DFT results

Formula & Case & Method & Remark & Removal energy (at the easiest site found, with any ligands taken from the surface) [eV] \\
\hline
HCl-treated amorphous HfO$_2$ with 6.7 HCl/nm² adsorbed on a surface that started with 6.7 OH/nm² & removal of one surface atom as HfCl4(g), 1.20 nm^2 surface supercell & r2SCAN+rVV10 & not checked against measurements; a rebuilt layer, which a real surface needn't reach; an upper bound; one patch of a glass that a learned potential made & 3.08 \\
F-adsorbed Al(111) (θ = 21.8 F/nm², initially adsorbate-free surface) & removal of one surface atom as Al(g), 0.83 nm^2 surface supercell & r2SCAN+rVV10 & not checked against measurements; a rebuilt layer, which a real surface needn't reach; an upper bound & 4.91 \\
silicon (111) surface, fully hydrogen-terminated with one H per top Si atom, after adsorbing 5.2 H per nm² & removal of one surface atom as SiH2(g), 1.15 nm^2 surface supercell & r2SCAN+rVV10 & not checked against measurements; a rebuilt layer, which a real surface needn't reach; an upper bound & 3.03 \\
initially bare Cu(110), after adsorbing 11.2 I per nm² & removal of one surface atom as CuI(g), 0.72 nm² cell & r2SCAN+rVV10 & not checked against measurements; a rebuilt layer, which a real surface needn't reach; an upper bound & 2.78 \\